Computed values

Formula, Symmetry, System, Functional, Remark, Surface energy [J/m²]
ordered Hf₀.₇₅Zr₀.₂₅N, "Imm2, #44", "(100) surface plane, 6.3 Å film", MACE-MPA-0 (machine-learned potential), -, 2.15
As₂Ba₃La, "Immm, #71", "(100) surface plane, 4.7 Å film", PET-OMAD-S (machine-learned potential), -, 0.23
ε-dititanium nitride, -, "(001) surface plane, 6.0 Å film", PBE, -, 2.66
FeLaSi, "P4/nmm, #129", "(101) surface plane, 10.5 Å film", PBEsol, doubtful, 1.50